* Sc2Hf3N4 (#164), neutral missing N atom: DFT-r2SCAN change in net spin moment caused by a single vacancy 0.00 μB